Simulation summary

[HSE06] Fe3MnNi3Pt (Cm), +1.2% shear, axes [010] and [001] (remark: not the ground state): density of states within about 0.2 eV of the Fermi level = 0.360 states/eV per atom, spin polarisation near the Fermi level = -46.05 %, largest spin moment on one atom = 3.870 μB
[r2SCAN] AgHg2InSc4 (R-3m), with the lattice vectors of Sc4AgZn2In: density of states within about 0.2 eV of the Fermi level = 0.836 states/eV per atom
[OFR2] TaZn7 (Fm-3m): density of states within about 0.2 eV of the Fermi level = 0.274 states/eV per atom
[vdW-DF3-opt2] Al2Co2CuHfIr2 (P-4m2), +3% (001) biaxial strain: density of states within about 0.2 eV of the Fermi level = 0.422 states/eV per atom
[LDA] InScSe2 (P4/mmm): density of states within about 0.2 eV of the Fermi level = 0.690 states/eV per atom, mean Fermi velocity = 4.712 10⁵ m/s
[WC] Al2NiS4 (C2/m) (remark: not the ground state; doubtful): density of states within about 0.2 eV of the Fermi level = 0.446 states/eV per atom
[r2SCAN] Cr2Ni3 (I4/mmm): density of states within about 0.2 eV of the Fermi level = 1.182 states/eV per atom
[SCAN] Bi2FeO6Sc (P4/mmm), with the lattice vectors of Bi2FeAlO6: density of states within about 0.2 eV of the Fermi level = 0.075 states/eV per atom, spin polarisation near the Fermi level = -75.38 %, largest spin moment on one atom = 0.918 μB
[optPBE-vdW] CaIn2Sb (P4/mmm): density of states within about 0.2 eV of the Fermi level = 0.418 states/eV per atom
[r2SCAN] Ag2In3Ni (P3m1): density of states within about 0.2 eV of the Fermi level = 0.377 states/eV per atom
[r2SCAN] Co4CuV5 (P4/mmm): density of states within about 0.2 eV of the Fermi level = 1.089 states/eV per atom, shear modulus (Hill average) = 67.13 GPa, Young's modulus (Hill average) = 183.3 GPa, elastic constant C11 = 356.9 GPa, elastic constant C12 = 145.4 GPa, elastic constant C13 = 175.6 GPa
[LDA] CoMn5 (P-62m), +1.5% shear, axes [0001] and [11-20]: density of states within about 0.2 eV of the Fermi level = 1.219 states/eV per atom
[TASK] FeSi-type AlPt: density of states within about 0.2 eV of the Fermi level = 0.167 states/eV per atom
[PBEsol] InMn2Rh3 (P4/mmm), [001] axis strained uniaxially by -1.6%: density of states within about 0.2 eV of the Fermi level = 0.624 states/eV per atom, spin polarisation near the Fermi level = 75.59 %, largest spin moment on one atom = 3.419 μB, magnetocrystalline anisotropy (positive for an easy axis) = 0.069 meV/atom, magnetocrystalline anisotropy per volume (positive for an easy axis) = 0.779 MJ/m³, orbital moment of the most magnetic element = 0.028 μB
[r2SCAN] BiGd2N (P4/nmm): density of states within about 0.2 eV of the Fermi level = 0.067 states/eV per atom, spin polarisation near the Fermi level = 92.51 %, largest spin moment on one atom = 6.802 μB
[TM] InO6V2 (C2/m): density of states within about 0.2 eV of the Fermi level = 0.269 states/eV per atom, spin polarisation near the Fermi level = 99.91 %, largest spin moment on one atom = 0.513 μB
[LDA] CrFe2Pt (I-4m2) (remark: doubtful): density of states within about 0.2 eV of the Fermi level = 1.034 states/eV per atom, mean Fermi velocity = 2.848 10⁵ m/s, spin polarisation near the Fermi level = -19.08 %, largest spin moment on one atom = 1.955 μB, magnetocrystalline anisotropy (positive for an easy axis) = -0.327 meV/atom, magnetocrystalline anisotropy per volume (positive for an easy axis) = -4.510 MJ/m³
[OFR2] N3Sc2 (P-3m1): density of states within about 0.2 eV of the Fermi level = 0.806 states/eV per atom
[HSE06] AlB2-type HfB2 (P6/mmm): density of states within about 0.2 eV of the Fermi level = 0.086 states/eV per atom
[HSE06] NdIrSb (I41md), at 3 GPa: density of states within about 0.2 eV of the Fermi level = 0.235 states/eV per atom, spin polarisation near the Fermi level = -0.21 %, largest spin moment on one atom = 2.873 μB
[MS-PBEl] rock-salt columbium carbide (Fm-3m), -1.6% (110) biaxial strain: density of states within about 0.2 eV of the Fermi level = 0.344 states/eV per atom, mean Fermi velocity = 8.488 10⁵ m/s, energy relative to the unstrained cell = 11.77 meV/atom, mean in-plane stress, positive in tension = -10.77 GPa
[LDA] Ge2Y (I4/mmm): density of states within about 0.2 eV of the Fermi level = 0.655 states/eV per atom, mean Fermi velocity = 5.062 10⁵ m/s
[revTPSS] Nb3WCN2 (Imm2): density of states within about 0.2 eV of the Fermi level = 0.362 states/eV per atom
[r2SCAN] CoHfNbSi2 (C2/m), -3% (010) biaxial strain: density of states within about 0.2 eV of the Fermi level = 0.518 states/eV per atom, energy relative to the unstrained cell = 28.52 meV/atom, mean in-plane stress, positive in tension = -10.75 GPa